Simulation summary

NbWMo3 [Cmcm] / r2SCAN meta-GGA / mean Nb–neighbor distance (8 nearest neighbors) 2.763 Å
TiMo2Si6 [C222] / r2SCAN+SOC / calculated energy band gap 0.00 eV
In6PSb5 [C222] / DFT-LDA / volume per atom 32.1 Å³/atom
wurtzite AlAs [P6_3mc], uniaxial strain ε = +2.4% along [0001] / G0W0+BSE / refractive index n at 589 nm with electron-hole interaction 3.263 [measured: unstrained AlAs (zincblende, F-43m): refractive index = 3.3 (wavelength between 540 and 590 nm)]
ordered Sn0.25Ge0.75 [R-3m] / r2SCAN meta-GGA / formation energy 0.05 eV atom⁻¹
MgRhN [P4/mmm] / r2SCAN+D3(BJ)-ATM / mean density of states in a window of roughly ±0.4 eV centred on EF 0.533 states/eV per atom
ordered Ga0.6Al0.4P0.2As0.8 [R3m], uniaxial strain ε = -0.8% along [11-20] / GGA-PBEsol / volume per atom 22.1 Å³/atom
Ga3PAs2 [Imm2] / r2SCAN meta-GGA / density ρ 4.935 g/cc / average nearest-neighbor distance 2.393 Å / unit-cell parameter a 3.957 Å / cell parameter along the b axis 11.87 Å / c 5.590 Å / average of the 4 shortest interatomic distances from the Ga site 2.422 Å